Computed values

Calculations on substitutional tantalum on the aluminum site in ordered In0.25Al0.75As (space group P-43m, cubic) (an ordered alloy) with hybrid DFT (HSE06) yield a Ta–As nearest-neighbour bond length for charge -1 of 2.55 angstrom and a displacement of Ta from the lattice site in charge state -1 of 0.02 angstrom.